[GGA-PBE] MnCuCd2 (space group P4/mmm), on the lattice of MnCuZn2: calculated E_gap = 0.00 eV
[GGA-PBEsol] AgTlI2 (space group I4/mcm), (001) in-plane biaxial strain of -0.5%: lattice strain perpendicular to the (001) planes = 0.460 %